Simulation summary

compound & case & theory & remark & result \\
\hline
gallium zinc oxide (amorphous, 2 Ga per 1 Zn) & Zn atom (bonded to 3 O and 1 H; to 4 O without the defect; 1.69 Å from the defect) at an O vacancy holding one H (charge +1; as H on metal; the missing O was bonded to 2 Ga and 1 Zn; nearest metals Zn at 1.7 Å, Ga at 1.8 Å, Ga at 3.1 Å, Ga at 3.3 Å and Ga at 3.3 Å) & HSE06 on r2SCAN geometries & such values missed their lab check; a learned potential made the glass; the sign means little, as η is near 1 & ⁶⁷Zn quadrupolar coupling constant C_Q 12.5 MHz \\
vitreous Ta3N5 & reaction Ta-N + H2S → Ta-SH + H-N of one molecule with one Ta-N bond, minimum from a search over such bonds & rev-vdW-DF2 on r2SCAN+rVV10 geometries & barely checked against measurements; a learned potential made the glass; probably about 0.2 eV too low, to judge by coupled cluster on molecules; the search is unsure in glasses with a metal; the molecule may have easier ways to react; the attacked bond doesn't fully break & energy of the activated complex relative to the free gas and the bare glass 1.78 eV \\